Compound	System	Theory	Remark	Result
shorted metal-ferroelectric-metal structure of Pca2_1 ZrO$_{2}$(001) with Ti-terminated TiN(111) as top and bottom electrodes	4 cation planes thick, rock-salt TiN strained to fit the film, abrupt single-domain model, polarization counted from cubic fluorite, polarity named as it started, at the interface that the polarization points away from	r²SCAN+rVV10	not checked against measurements; the film distorted out of its phase; the film reconstructed here	d$_{int}$ (last cation plane of the film to first plane of the electrode) 2.72 Å; first-layer buckling of the electrode 0.19 Å; electrode Bader charge (half nearest the interface) 5.74 e/nm²; mean Bader charge q$_{Bader}$ of the film's outermost O -1.42 e; maximum height of the film's O atoms above its outermost cation plane 1.60 Å
the aqueous cleavage of the Si-Si bond of SiH2(OH)-Si(OH)3 (a cluster model of silicon) by water	3 further explicit waters, in pure water, associative path	DLPNO-CCSD(T)/CBS//B3LYP-D4 plus ωB97M-V/SMD solvation	this method missed its lab check	G(reactant complex) − G(separated reactants) at 25 °C 6.6 kJ/mol; ΔG$_{TS1}$ referenced to the separate reactants (Si–O bond making and H transfer, T = 25 °C) 105.9 kJ/mol; free-energy difference at 25 °C (first intermediate, an adduct, minus separated reactants) 104.0 kJ/mol; ΔG(TS2, Si–Si cleavage) vs. separated reactants at 25 °C 130.1 kJ/mol; ΔG(IM2) relative to isolated reactants (bond cleaved, new group on central atom, T = 25 °C) 89.3 kJ/mol; Gibbs free energy of TS3 (3 H transfers) relative to the separated reactants at 25 °C 102.3 kJ/mol
perovskite SrTiO3 with 1 Zr for Ti in 4 formula units	(111) film at -2% biaxial strain, space group P1, pseudocubic axes a ≤ b ≤ c, single domain at 0 K and fixed strain	r²SCAN+rVV10 with PBEsol's Born charges and ε∞	this method missed its lab check; for one orientation of the dopants; the cell is polar, so this may be a frozen ferroelectric's response; omits the quantum motion that keeps real SrTiO3 non-polar	isotropic average of the static dielectric tensor 189; out-of-plane static κ 240; static k-value in the a direction 239; static ε$_{r}$ along b 274; static permittivity parallel to the c axis 55.5
tetragonal rutile tin(IV) oxide	La-for-Sn substitution (La$_\text{Sn}$)	HSE	a lower state may be missing; a further charge may be stable; not checked against measurements	lowest value of q among the stable charge states -1 e